Computed values

- TiAlN2 (space group I41/amd), Cu migration by the vacancy mechanism, an ordered alloy, on N's site, paired with a vacancy of N: r2SCAN meta-GGA (remark: this method missed its lab check) diffusion activation energy at constant vacancy concentration 2.69 eV